Computed values

[r²SCAN] a-InGaZnO4 model prepared by cooling at 3 K/ps, Ga atom (bonded to 4 O; 2.03 Å from the defect) at an O vacancy holding one H (charge +1; as H on metal; the missing O was bonded to 1 In and 2 Ga; nearest metals Ga at 1.5 Å, Ga at 2.0 Å, In at 2.5 Å, In at 3.2 Å and Ga at 3.6 Å) (remark: not checked against measurements; a learned potential made the glass; includes a lasting rearrangement of the glass; without the cell's charged background, about 0.2 eV higher per unit of positive charge; with the core hole its sign may differ): initial-state Ga 1s binding-energy shift (relative to its element's mean in the defect-free film) = 0.38 eV, initial-state Ga 1s binding-energy shift (relative to the same atom without the defect) = 0.35 eV
[scalar-relativistic r2SCAN] an isolated pair of neutral Zn and As atoms, lowest electronic state found, relative to the separate atoms (remark: not checked against measurements): interaction energy (0.25 Å apart) = 10094.7 eV, interaction energy (0.3 Å apart) = 6662.7 eV, interaction energy (0.35 Å apart) = 4401.8 eV, interaction energy (0.4 Å apart) = 3005.6 eV, interaction energy (0.45 Å apart) = 2139.0 eV, interaction energy (0.5 Å apart) = 1564.8 eV
[HISS] oxygen vacancy close to the interface between amorphous Al2O3 and (-201) β-Ga2O3, 1.0 Å into the amorphous Al2O3 from interface 2, at a site bonded to 3 Al (remark: one site in one model; a metastable level in HSE06; the same calculation in HSE06 missed its lab check): transition level above valence band of β-Ga2O3 (+1/0) = 4.77 eV
[ωB97X-D3(BJ)] gaseous SnF2Cl⁻, singlet, anion of: chlorodifluorotin: Sn-F distance (center to ligand) = 1.994 Å, Sn-Cl distance = 2.477 Å, Cl-Sn-F angle = 96 degrees, F-Sn-F angle = 95 degrees
[rev-vdW-DF2] adsorption structure of SiH3(NiPr2) on unterminated cubic TaN(100), distorted, coverage 0.65 per nm², intact (remark: the thin slab distorts; the surface is metastable, as it has a lower form; at best metastable, as a reacted form is lower in r2SCAN+rVV10): shortest bond from adsorbate Si to surface N = 1.77 Å
[RPBE//rev-vdW-DF2] AlH3Cl adsorbate on Rh(111) (remark: the same calculation in rev-vdW-DF2 missed its lab check): formation energy (against Al(s), HCl(g) and H2(g)) = -3.47 eV
[r2SCAN+rVV10] isolated slab with 12 metal-atom layers built from bulk P21/c Hf0.5Zr0.5O2 in the (100) orientation, Hf and Zr in alternate planes, bare (remark: not checked against measurements): surface energy (mean of both faces) = 2.1 J/m², energy relative to the bulk monoclinic (P21/c) phase = 294.5 meV per cation, magnitude of the difference between its faces' vacuum levels = 0.00 eV
[HISS] monoclinic hafnium dioxide in P2_1/c, H–N complex (H_i–N_i), net spin 1 μB at charge +1 and 0 μB at charge 0, in a metastable form at charge 0 (remark: one charge is never the lowest (negative U); such values missed their lab check): relaxation energy (charge +1, from the geometry of charge 0) = 1.54 eV, Huang Rhys factor (charge +1, from the geometry of charge 0) = 39, effective phonon energy (charge +1, along the +1/0 configuration coordinate) = 35 meV, relaxation energy (charge 0, from the geometry of charge +1) = 1.62 eV, Huang Rhys factor (charge 0, from the geometry of charge +1) = 40, effective phonon energy (charge 0, along the +1/0 configuration coordinate) = 37 meV
[LAK] Sc3P2 in Pnma, r2SCAN structure, axes b < a < c: product ρλ of resistivity and mean free path (constant mean free path, along a) = 58.5 ×10⁻¹⁶ Ω m², product ρλ of resistivity and mean free path (constant mean free path, along b) = 16.3 ×10⁻¹⁶ Ω m², product ρλ of resistivity and mean free path (constant mean free path, along c) = 58.7 ×10⁻¹⁶ Ω m², product ρλ of resistivity and mean free path (constant mean free path, from the conductivity's mean over directions) = 31.5 ×10⁻¹⁶ Ω m²
[HSE06 on r2SCAN+rVV10 geometries] α-PbO2 phase of TiO2 with 2 La substituting for Ti and 2 F for O per 8-formula-unit cell, lowest arrangement found, stress-free (remark: the same calculation in r2SCAN+rVV10 missed its lab check; the rutile cell is partly reconstructed; the α-PbO2-type cell is partly reconstructed; these methods wrongly put other TiO2 phases below rutile; the α-PbO2-type cell's phonons weren't tested): energy relative to the rutile phase = -146.8 meV per formula unit
[RPBE//rev-vdW-DF2] the reaction Sc(MeCp)2* → Sc(cyclo[C(CH2)CHCHCHCH])(MeCp)* + H* on Al/Sc-terminated Al3Sc(111): activation barrier from the adsorbed reactant = 1.21 eV
[GGA-PBEsol] zinc blende AlN with Er on 33.3% of the cation sites, stress-free, one quasi-random Al32Er16N48 cell (remark: not checked against measurements): energy relative to the wurtzite phase = 92.9 meV per formula unit
[RPBE ΔSCF on r2SCAN+rVV10 geometries] clean Ir(111), Ga atom (bonded to 3 Cl, and to Ir of the surface) of intact adsorbed GaCl3, coverage 0.98 per nm² (remark: its lab check passed, but had no case like this; its calibration, in a metal, may not carry over; at best metastable, as a reacted form is lower): core-level Ga 2p3/2 binding energy (from the Fermi level, calibrated to one measured line) = 1116.73 eV
[LAK + Boltzmann transport with a constant mean free path] Nb5GaSn2 in I4/mcm, r2SCAN structure (remark: not checked against measurements): transverse orbital magnetoresistance Δρ/ρ (averaged over three axes, with field times mean free path at 100 T nm) = 4.8 %, transverse orbital magnetoresistance Δρ/ρ (averaged over three axes, with field times mean free path at 1000 T nm) = 73 %, longitudinal orbital magnetoresistance Δρ/ρ (averaged over three axes, with field times mean free path at 100 T nm) = 2.2 %, longitudinal orbital magnetoresistance Δρ/ρ (averaged over three axes, with field times mean free path at 1000 T nm) = 22 %
[harmonic transition-state theory on optB88-vdW//rev-vdW-DF2] reaction Al(dmap)Cl* → Al(dmap)* + Cl* on Al-terminated θ-CuAl2(001), dmap: 1-dimethylamino-2-propoxide (remark: the same calculation in rev-vdW-DF2 missed its lab check on barriers; the surface itself rearranges; an earlier saddle may be higher): log10 of the forward rate constant in s⁻¹ (200 °C) = 7.6, log10 of the forward rate constant in s⁻¹ (300 °C) = 8.5, log10 of the forward rate constant in s⁻¹ (400 °C) = 9.0, log10 of the backward rate constant in s⁻¹ (300 °C, per site at unit coverages) = 11.6
[HSE] F-decorated •Si≡Si_3 center in the near-interface region of a SiO2/Si(001) stack, 0.8 Å into the Si from interface 2 (remark: one site in one model; the site was built around H, so may be tight; a lower structure may be missing; not checked against measurements): binding energy (positive if bound) relative to interstitial F 7.0 Å into the Si (Fermi level at the VBM of Si) = 2.38 eV, binding energy (positive if bound) relative to interstitial F 7.0 Å into the Si (Fermi level at mid-gap of Si) = 2.94 eV, binding energy (positive if bound) relative to interstitial F 7.0 Å into the Si (Fermi level at the CBM of Si) = 2.63 eV
[r2SCAN + Boltzmann transport] ScCu2Si2 in I4/mmm (remark: this method missed its lab check): phonon-limited resistivity at 373 K (along a) = 12.2 μΩ cm, phonon-limited resistivity at 373 K (along c) = 13.8 μΩ cm, phonon-limited resistivity at 373 K (averaged over directions) = 12.7 μΩ cm
[r2SCAN+rVV10] 180° polarization domain wall on the (010) plane of orthorhombic Hf0.5Zr0.5O2 (space group No. 29, Pca2_1), with the tetragonal pattern kept and the polar layers shifted by half a cell, cations ordered in planes that alternate along c, at +1% biaxial strain across the polar axis: mean bond length of Hf (inside a domain) = 2.154 Å, mean bond length of Zr (inside a domain) = 2.169 Å, mean bond length of Hf (at the wall) = 2.191 Å, mean bond length of Zr (at the wall) = 2.205 Å, mean bond length of Hf (at the moving wall's transition state) = 2.139 Å, mean bond length of Zr (at the moving wall's transition state) = 2.156 Å
[DFT-LDA] wurtzite Al0.67Sc0.33N with La on 2.08% of the cation sites, stress-free, one quasi-random Al31Sc16LaN48 cell (remark: not checked against measurements): lattice constant a = 3.262 Å, lattice constant c = 4.939 Å
[r²SCAN] Ru substituted at the Ta position in non-crystalline TaC, mean over sites (remark: not checked against measurements; a learned potential made the glass): substitution energy (against bulk Ru and bulk Ta) = 1.70 eV
[RPBE + transition-state theory with r2SCAN vibrations] aluminum adatom on the lutetium-terminated (100) face of C15-type Al2Lu, ideal cut, lowest-energy termination (remark: the same calculation in r2SCAN missed its lab check on pure metals' adatoms; this ideal face wouldn't be stable in equilibrium): log10 of the defect's own diffusion coefficient in cm²/s at 300 °C (along the faster of two perpendicular surface axes) = -8.2
[scalar-relativistic PBE0] neutral Mn atom interacting with a neutral Tl atom in vacuum, lowest electronic state found, relative to the separate atoms (remark: not checked against measurements): interaction energy (0.7 Å apart) = 777.2 eV, interaction energy (0.8 Å apart) = 457.0 eV, interaction energy (0.9 Å apart) = 282.6 eV
[ωB97M-V/SMD//B3LYP-D4 with no outer waters] aqueous [Cu(C3H4N2)(H2O)5]²⁺, octahedral, doublet, ligand bound by 1 ring N, protonated at ring N; ligand, in any protonation state: pyrazole: HOMO energy = -9.970 eV, LUMO energy (may be a diffuse state) = -0.981 eV, continuum solvation energy = -839.1 kJ/mol, dipole moment (about the center of mass) = 9.96 D
[r²SCAN] Al in Fm-3m, free-standing 1.13 nm thick (110) film, 8 atomic layers, 300 K, current along [1-10], by projection on atomic spheres: share of the ballistic conductance (layer 1 from the top) = 14.6 %, share of the ballistic conductance (layer 2 from the top) = 11.8 %, share of the ballistic conductance (layer 3 from the top) = 11.6 %, share of the ballistic conductance (layer 4 from the top) = 12.0 %